V4Si2O11 (space group P1) was studied in PBE+U (remark: the magnetic order is undecided), where its total magnetic moment per atom equals 0.00 Bohr magnetons per atom. xieite (FeCr2O4) was studied in r2SCAN+U, where its ΔE_f equals -2.05 eV per atom. In the lab, FeCr2O4 (Fd-3m) shows a formation enthalpy of -1407.2 kJ/mol, or -2.0835 eV/atom. Tl3FeF6 (space group P21/c) was studied in r2SCAN+U, where its mass density equals 7.08 g/cm^3 and its energy above the lowest-energy combination of other phases equals -11 meV/atom. BeSiTe3 (space group Pcca) was studied in r2SCAN+rVV10, where its mass density equals 4.64 g/cm^3 and its cohesive energy of the solid equals 3.43 eV per atom. Within r2SCAN meta-GGA, GdRh2Si2 (space group I4/mmm) is found to have a site magnetic moment (max.) of 7.14 μB, a magnetization of 0.00 T, an absolute value of the spin polarization at E_F of 0.0 % and an energy of the lowest non-ferromagnetic order relative to the ferromagnetic state of -34 meV per magnetic atom. Within r2SCAN meta-GGA, Ca2Al2O5 (space group Ima2) is found to have a computed VBM–CBM gap of 4.34 eV. EuPb3 (space group Pm-3m) was studied in DFT (PBE), where its computed VBM–CBM gap equals 0.00 eV. Within r2SCAN meta-GGA, La2NbSiN5 (space group Cc) is found to have a volume of 13.7 Å³/atom.